Task: estimate the r2SCAN+rVV10 result for a MgO (100) (Fm-3m)/Au (100) (Fm-3m) junction (remark: this method missed its lab check).
Answer: film electronic permittivity (out-of-plane) 3.02

Q: What does r2SCAN give for the AuSc–a-SiO2 interface (remark: a learned potential made the glass)?
A: The effective work function of the metal on the dielectric is 3.462 eV, the work function of the metal surface exposed by separating the interface is 3.130 eV and the unrelaxed W_sep is 2.095 J m-2.

Task: estimate the HSE06 with r2SCAN's spin-orbit shift result for a PtTeS/SnS2 van der Waals heterostructure.
Answer: calculated band gap of SnS2 2.457 eV and calculated band gap of PtTeS 1.230 eV

Task: estimate the r2SCAN+rVV10 result for a WSi2 (001) (I4/mmm)/NbN (10-10) (P-6m2) junction.
Answer: work of separation 2.33 J m-2, smallest cross-interface atomic separation 1.83 Å and contact potential difference Φ(WSi2) − Φ(NbN) -1.00 eV

Task: estimate the r2SCAN with hybrid band edges result for a-Sc0.6Ti0.4O1.7 on 4H-SiC (remark: a learned potential made the glass; this method failed a lab check: barrier for electrons).
Answer: band offset CBM(Sc0.6Ti0.4O1.7) − CBM(4H-SiC) -0.253 eV

Task: estimate the r2SCAN+rVV10 with HSE06 band edges result for Mo(110) on PbF2(110) (fluorite structure).
Answer: Schottky barrier to the conduction band 2.09 eV

Q: What does r2SCAN+rVV10 give for P21/m TaSe3(10-1) on Fm-3m Rb2TeCl6(111)?
A: The smallest cross-interface atomic separation is 3.45 Å and the interfacial dipole energy is 0.08 eV.

Task: estimate the r2SCAN+rVV10 with HSE06 band edges result for SrTiO3 (110) (Pm-3m) covered by ZrMo2O8 (001) (C2/c).
Answer: band offset VBM(ZrMo2O8) − VBM(SrTiO3) -0.66 eV and band offset CBM(ZrMo2O8) − CBM(SrTiO3) 0.33 eV